Computed values

Task: estimate the MACE-MPA-0 (machine-learned potential) result for HfZrSn2O8 in I-4 (remark: doubtful: the cell and its end members may not have kept one structure).
Answer: excess enthalpy over a mechanical mixture of I-42m Hf3ZrO8 and I-42m ZrSn3O8 -13.83 meV/atom